Relaxed structures from a DFT study of GaAlAs2 (P-4m2) with Mg on 12.5% of the Ga sites (1.4×10²¹ cm⁻³); ordered alloy, periodic array of neutral dopants, at the undoped r2SCAN lattice

They can include metastable forms, forms that only their symmetry keeps from distorting, and reference structures, such as a clean host or a free molecule. Many lattices were held, and may come from another functional.

A doped cell (Al8Ga7MgAs16), relaxed in r2SCAN on the undoped crystal's lattice:
{"group": "I-42m", "cell": {"a": 11.354, "c": 11.338}, "sites": [["Al", "16j", 0.0022, 0.2509, 0.2508], ["As", "8i", 0.1237, 0.1237, 0.6262], ["As", "8i", 0.1297, 0.1297, 0.1299], ["As", "16j", 0.1238, 0.3743, 0.8758], ["Ga", "2b", 0, 0, 0.5], ["Ga", "4c", 0, 0.5, 0], ["Ga", "8i", 0.249, 0.249, 0.5021], ["Mg", "2a", 0, 0, 0]]}
